First-principles data

According to r2SCAN, Ga2PbO4 (Ama2, #40) has a m_h* along b of 1.2 m₀, a c-axis hole mass m_h,c of 3.6 m₀ and a hole effective mass along a of 20 m₀.

At the r2SCAN level, AlFeSm3S7 (P63, #173) shows a basal-plane hole effective mass of 18 m₀ and a c-axis hole mass m_h,c of 1.7 m₀.

At the r2SCAN+rVV10 level, BaMnS2 (Pnma) shows a hole effective mass along a of 0.85 m₀, a m_h* along b of 8.6 m₀ and a c-axis hole mass m_h,c of 13 m₀.

At the r2SCAN level, Mg5I2O12 (P1, #1) shows a hole effective mass m_h* at 14° from [001] of 16 m₀ and an effective hole mass along a direction 12 degrees from the crystallographic b axis of 26 m₀.

At the r2SCAN level, ZrSrSi3O9 (P-6c2, #188) shows a basal-plane hole effective mass of 11 m₀ and a c-axis hole mass m_h,c of 1.3 m₀.

At the r2SCAN+rVV10 level, CsScSiS4 (P21/m) shows a m_h* along b of 0.46 m₀ and a hole effective mass along a of 9.7 m₀.

At the r2SCAN level, CsSeO2Cl (P21/m, #11) shows a hole effective mass along a of 0.45 m₀, a m_h* along b of 20 m₀ and an effective hole mass along the ab-plane normal of 21 m₀.

At the r2SCAN+U level, Mn3NiZn2O8 (C2/m, #12) shows a m_h* along b of 1.5 m₀, a hole effective mass at 15° from the normal to the bc plane of 1.8 m₀ and a hole effective mass m_h* at 15° from [001] of 3.4 m₀.

According to r2SCAN+rVV10, InCmSe2 (R-3m, #166) has a basal-plane hole effective mass of 0.52 m₀ and a c-axis hole mass m_h,c of 0.18 m₀.

At the r2SCAN+U level, RaFe2(PO4)2 (P-1) shows a m_h* along b of 2.1 m₀.

According to r2SCAN, BiSr3LiO6 (C2/c, #15) has a [101] hole mass of 1.9 m₀, a m_h* along b of 2.6 m₀ and a m_h* at 18° from [10−1] of 5.6 m₀.

At the r2SCAN+rVV10 level, CsNaGa2Cl8 (R-3) shows a basal-plane hole effective mass of 11 m₀ and a c-axis hole mass m_h,c of 18 m₀.

According to r2SCAN, HfNa3F7 (Cm, #8) has a hole effective mass at 18° from the normal to the ab plane of 5.6 m₀, a m_h* along b of 6.3 m₀ and a hole effective mass at 18° from the a axis of 13 m₀.

At the r2SCAN+U level, Mo2Cr2LaSr3O12 (Pm, #6) shows a m_h* along b of 1.3 m₀, a hole effective mass along a of 1.6 m₀ and a c-axis hole mass m_h,c of 28 m₀.

At the r2SCAN+U level, MgMo2O10P2 (P-1, #2) shows a [011] hole mass of 0.46 m₀ and a m_h* at 22° from [1−11] of 37 m₀.

According to r2SCAN+rVV10, NaTlCa2Cl8 (P2/m) has a m_h* at 22° from [101] of 2.6 m₀, a m_h* along b of 10 m₀ and a m_h* at 19° from [10−1] of 11 m₀.